Simulation summary

Compound  Method  Remark  Activation barrier relative to the adsorbed reactant [eV]
the reaction CHCCH* → CHC* + CH* on Si-terminated TaSi2(10-12)  rev-vdW-DF2  this method missed its lab check; the surface itself rearranges  1.17